## CoSi2 (Fm-3m), added Pd atom, having taken the site of one Co, which it pushed off
r2SCAN results
distance from the Pd defect atom to the nearest Co site of the perfect lattice: 0.03 angstrom